First-principles data

compound  system  functional  remark  shortest Zr-O bond length between adsorbate and surface [Å]  N-H(surf)···Cl hydrogen bond length (shortest, H···Cl) [Å]  largest change in zirconium-chlorine bond length on adsorption [Å]
ZrCl4 adsorbed on AlN(10-10), with one OH on each top Al and one H on each top N  coverage 1.08 per nm², intact  r2SCAN+rVV10  the surface is metastable, as it has a lower form  2.26  2.54  0.190